Compound & Symmetry & System & Theory & Remark & Result \\
\hline
ordered In$_{0.2}$Ga$_{0.8}$Sb & Cm & zinc substituting for gallium (Zn$_{Ga}$) (site 1 of 4), 25% Zn-doped & r2SCAN meta-GGA & - & computed highest occupied to lowest unoccupied eigenvalue gap 0.000 eV \\
GaBSb$_2$ & P$\bar{4}$m2 & neutral antimony on the gallium site (Sb$_{Ga}$), 64-atom supercell & HSE03 & doubtful: the step to a band edge, which was taken from another method's bands, may not hold here & computed highest occupied to lowest unoccupied eigenvalue gap 0.000 eV \\
ZrSnS4 & P3m1 & Sb substituting for S (site 4 of 4), 1 in 16 & PBE+D3(BJ) & doubtful: the moment doesn't fit the electron count, so bands are partly filled on this k-mesh & computed highest occupied to lowest unoccupied eigenvalue gap 0.000 eV \\
GeSb$_2$Se$_4$ & R3m & neutral vacancy on the selenium sublattice (V$_{Se}$) (next to 6 Sb), 28-atom supercell & vdW-DF & - & computed highest occupied to lowest unoccupied eigenvalue gap 0.050 eV \\
Janus SnSSe & P3m1 & neutral tin on the selenium site (Sn$_{Se}$), 27-atom supercell & PBE+D3(BJ) & - & computed highest occupied to lowest unoccupied eigenvalue gap 0.000 eV \\
Ga$_5$P$_2$As$_2$Sb & Cm & neutral vacancy on the gallium sublattice (V$_{Ga}$) (next to 4 P), 30-atom supercell & vdW-DF-C09 & doubtful: the moment doesn't fit the electron count, so bands are partly filled on this k-mesh & computed highest occupied to lowest unoccupied eigenvalue gap 0.000 eV \\
SnSi$_2$Ge$_3$ & Cm & - & DFT (PBE) & - & computed highest occupied to lowest unoccupied eigenvalue gap 0.065 eV \\
PdTe$_2$ (palladium ditelluride) & Pa$\bar{3}$ & copper substituting for palladium (Cu$_{Pd}$), 1 out of 8 & DFT (PBEsol) & doubtful & computed highest occupied to lowest unoccupied eigenvalue gap 0.000 eV \\
WMoSe4 & P-3m1 & P substituting for Se (site 1 of 4), 1 in 24 & PBE+D3(BJ) & - & computed highest occupied to lowest unoccupied eigenvalue gap 0.000 eV \\
BiSbSeTe$_2$ & R3m & - & LDA (VWN) & - & computed highest occupied to lowest unoccupied eigenvalue gap 0.196 eV \\
CdCr2S4 & I41/amd & Ga substituting for Cd, 1 in 4 & DFT (PBE) & doubtful: the moment doesn't fit the electron count, so bands are partly filled on this k-mesh & computed highest occupied to lowest unoccupied eigenvalue gap 0.000 eV \\
Ge5Si3 & P3m1 & neutral Kr interstitial, 32-atom cell & r2SCAN meta-GGA & - & computed highest occupied to lowest unoccupied eigenvalue gap 0.140 eV \\
Sc$_2$AlN$_3$ & P$\bar{3}$m1 & silicon substituting for nitrogen (Si$_{N}$) (next to 3 Al and 3 Sc), 8.33% Si-doped & DFT (PBEsol) & - & computed highest occupied to lowest unoccupied eigenvalue gap 0.000 eV \\
ordered Ga$_{0.25}$Al$_{0.75}$Sb & R3m & zinc substituting for aluminum (Zn$_{Al}$) (site 1 of 3), 16.7% Zn-doped & AM05 & - & computed highest occupied to lowest unoccupied eigenvalue gap 0.000 eV \\
ordered MoS$_{0.5}$Te$_{1.5}$ & P3m1 & neutral sulfur interstitial (S$_{i}$), 24-atom supercell & HSE06 hybrid DFT & - & computed highest occupied to lowest unoccupied eigenvalue gap 0.071 eV; total spin moment m$_s$ of the cell 0.000 μ_B; max. atomic spin moment m$_s$ 0.000 μ_B \\
Ta$_2$O$_5$ (tantalum pentoxide) & Cmmm & nitrogen substituting for oxygen (N$_{O}$) (site 3 of 3), 5% N doping, +0.8% biaxial strain in the (001) plane & B3LYP+D3(BJ)-ATM & - & computed highest occupied to lowest unoccupied eigenvalue gap 2.998 eV; total spin moment m$_s$ of the cell 1 μ_B; max. atomic spin moment m$_s$ 0.585 μ_B \\